DFT results

formula & space group & system & functional & remark & E$_C$ − E$_D$ for Se (HSE06) [eV] & deepest defect energy level above the VBM or below the CBM, whichever is closer (DFT-HSE06) [eV] \\
\hline
Mg6AsPN2 & Imm2 & Se on N's site & a hydrogen-like model (on r2SCAN+rVV10's band mass) & a hydrogen-like estimate & 0.01 & 0.01 \\